Simulation summary

[DFT (r2SCAN)] TlHSO4 in P2_1/m: electron mass 10° off the ab-plane normal = 0.55 m₀, m_e* along b = 0.64 m₀, electron effective mass m_e* at 10° from a = 0.73 m₀
[r2SCAN+U+rVV10] AgMn2Cl8 in P-1: m_e* (18° from [1−1−1]) = 26 m₀, m_e* (20° from [11−1]) = 44 m₀
[r2SCAN+rVV10] Ba4GeAs4 in P42/nmc: electron mass m* in the basal (ab) plane = 0.53 m₀, electron effective mass along c = 1.0 m₀
[r2SCAN+U] CsMoF4 in P2_1/c: m_e* along b = 0.72 m₀, electron effective mass along c = 0.75 m₀
[r2SCAN+rVV10] C11H8FNO in P-1: electron effective mass m_e* at 4° from a = 11 m₀, m_e* (5° from [111]) = 19 m₀, m_e* (9° from [01−1]) = 31 m₀
[r2SCAN+rVV10] RbTl2PaSe4 in P2/m: conduction-band effective mass along the [101] axis = 2.1 m₀, m_e* along b = 4.0 m₀
[DFT (r2SCAN)] CsGdMo2O8 in P2/c: m_e* along b = 2.3 m₀, electron effective mass along c = 2.4 m₀, effective mass of electrons along the crystallographic a axis = 26 m₀
[r2SCAN+rVV10] C12H11Br2HgN3O2 in P-1: electron effective mass at 7° from the b axis = 3.5 m₀, m_e* (13° from [10−1]) = 5.5 m₀, m_e* (23° from [111]) = 14 m₀
[DFT (r2SCAN)] MgAl2TiO6 in R3: electron mass m* in the basal (ab) plane = 5.3 m₀, electron effective mass along c = 26 m₀
[r2SCAN+U] Rb3Mn2PaO8 in C2: m_e* (2° from [10−1]) = 8.7 m₀, m_e* along b = 13 m₀, m_e* (17° from [101]) = 16 m₀
[r2SCAN+rVV10] K3TeCl in P21/m: m_e* (19° from [101]) = 0.36 m₀, m_e* (21° from [10−1]) = 0.44 m₀, m_e* along b = 0.47 m₀
[DFT (r2SCAN)] Ba2CeF8 in C2/m: m_e* along b = 9.9 m₀